Computed values

compound & space group & case & theory & remark & result \\
\hline
gaseous NbCl5(PH3) & - & name: pentachloro(phosphine)niobium & binary-encounter-Bethe (BEB) theory on Hartree-Fock orbitals with an ωB97M-V threshold & not checked against measurements; Hartree-Fock's electronic state may differ from DFT's & ⟨σ$_{ion}$ v⟩ for Maxwellian electrons at kT_e = 2 eV 3.4e-16 m³/s; ⟨σ$_{ion}$ v⟩ for Maxwellian electrons at kT_e = 3 eV 3.5e-15 m³/s; ⟨σ$_{ion}$ v⟩ for Maxwellian electrons at kT_e = 5 eV 2.7e-14 m³/s; ⟨σ$_{ion}$ v⟩ for Maxwellian electrons at kT_e = 10 eV 1.5e-13 m³/s \\
HfO$_2$ (hafnium oxide) & Pca2$_1$ & Bi substitutional on Hf & DFT-HSE06 & - & Bi–O nearest-neighbour bond length for charge +1 2.04 Å; Bi displacement from the ideal lattice site, charge state +1 0.04 Å; Bi–O nearest-neighbour bond length for charge -1 2.16 Å; Bi displacement from the ideal lattice site, charge state -1 0.10 Å \\
Ti substituting for Ta in amorphous Ta$_{50}$N$_{32}$O$_{18}$ & - & site average & DFT-r2SCAN & a learned potential made the glass & Bader partial charge of titanium 1.51 e; V$_B$(Ti) 9.4 Å^3; magnetic moment of Ti 0.0 μ_B; nearest-neighbor distance of Ti 2.01 Å \\
bare TiN(100) surface & - & reaction Mo(MeCp)(CO)2(NO) → O* + C8H7MoNO2* (Mo(MeCp)(CO)2(NO) = dicarbonyl(methylcyclopentadienyl)(nitrosyl)molybdenum) at a full inhibitor layer of bis(dimethylamino)dimethylsilane (bound by SiMe2(NMe2)2 → SiC4H12N* + C2H6N*; 1.1 per nm²), less one molecule per cell,, cell footprint 1.78 nm², gas pressure set to 10 Pa & transition-state theory on rev-vdW-DF2//r2SCAN+rVV10 & not checked against measurements; an unconfirmed saddle; its electronic state is in doubt; with estimated vibrations & log10 of the net rate per site in s⁻¹ at 150 °C, ignoring competing reactions 3.8; log10 of the net rate per site in s⁻¹ at 250 °C, ignoring competing reactions 3.3; log10 of the net rate per site in s⁻¹ at 350 °C, ignoring competing reactions 2.8 \\
amorphous SiO2 with 4.1 OH per nm² & - & reaction O-H* + InMe3 → O-InMe2* + CH4 (first ligand exchange), 1.45 nm² cell & HSE06-D3(BJ)//r2SCAN+rVV10 with a ωB97M-V cluster correction & r2SCAN+rVV10 missed its lab check on barriers; one patch of a glass that a learned potential made & transition-state energy above the adsorbed reactants 0.31 eV; barrier height measured from the separated reactants -0.52 eV; backward activation energy from the adsorbed product complex 1.50 eV \\
amorphous InGaZnO4 of low density (4.75 g/cm³) & - & O atom (bonded to 2 Ga and 1 Zn; 3.14 Å from the defect) at interstitial H (charge -1; as a hydroxyl; nearest metals Zn at 2.6 Å, Zn at 2.6 Å, In at 2.7 Å, Ga at 2.8 Å and Ga at 3.1 Å) & LAK on r2SCAN geometries & such values missed their lab check; a learned potential made the glass; metals trap two of the electrons, and in HSE06 such forms are almost never as stable as charge +1 & oxygen-17 quadrupolar coupling C_Q -4.08 MHz \\
the gas-phase dissociation InMe2(SiH3) → InMe2 + SiH3 & - & - & B2GP-PLYP-D3(BJ)//ωB97X-D3(BJ) & not checked against measurements & ΔE$_{diss}$(0 K) 2.65 eV \\
surface-fluorinated β-Ga$_2$O$_3$(010), 11.6 F nm⁻² & - & reaction Ga* + 3 F* + 2 Zn(C2H5)2(g) → Ga vacancy + GaF(C2H5)2(g) + 2 ZnF(C2H5)(g) at a top Ga atom (originally bonded to 3 F and 2 O), surface unit cell of 1.37 nm² & HSE06-D3(BJ)//r2SCAN+rVV10 & r2SCAN+rVV10 missed its lab check on which materials etch; the surface is metastable, as it has a lower form & total reaction energy per atom removed 3.47 eV \\
AlN (aluminum nitride) & P6$_3$mc & IDB* inversion domain boundary on (10-10), 2% biaxial compressive strain in the plane, periodic repeat of 30 Å & TASK on r2SCAN geometries & not checked against measurements & theoretical narrowing of the energy gap E$_g$ 0.079 eV; ΔE$_v$ relative to the perfect crystal 0.063 eV; conduction band offset relative to the perfect crystal (positive upward) -0.016 eV \\
Rh(C2H4)2Cp adsorbed on Si-terminated MnP-type RhSi(011) (axes b < a < c) & - & - & detailed balance with unit sticking on optB88-vdW//rev-vdW-DF2 & the same calculation in rev-vdW-DF2 missed its lab check on binding energies & common logarithm of the desorption rate coefficient k$_{des}$ in s⁻¹ at 200 °C 7.4; common logarithm of the desorption rate coefficient k$_{des}$ in s⁻¹ at 300 °C 9.2; common logarithm of the desorption rate coefficient k$_{des}$ in s⁻¹ at 400 °C 10.4 \\
(0001) surface of β-Si$_3$N$_4$ bearing 6.0 NH$_2$ and 6.0 NH per square nanometer & - & band of the scissor of NH2 bonded to Si (6 modes per cell) at the reacting site after the step N-MoF5* + NH3 → N-MoF4(NH2)* + HF (earlier: MoF6 binds at N-H and loses F as HF; one surface proton had also moved), 1.5 nm² supercell & rev-vdW-DF2 & such values missed their lab check in r2SCAN+rVV10; the product may have lower forms & harmonic band position averaged over modes with intensities as weights 1526 cm-1 \\
CH$_2$NH* → CHNH* + H* on Al/Ir-terminated IrAl(110) & - & - & RPBE//rev-vdW-DF2 & - & forward barrier E$_a$,fwd, referenced to the adsorbed reactant 0.55 eV; TS energy vs. gas-phase reactant -0.28 eV \\